{"formula": "V₂Ni", "sg": "Fmmm", "xc": "r2SCAN meta-GGA", "ΔEf [eV/atom]": -0.1}
{"formula": "Ru2CoAl3", "sg": "Cmmm", "xc": "DFT (PBEsol)", "ΔEf [eV/atom]": -0.6}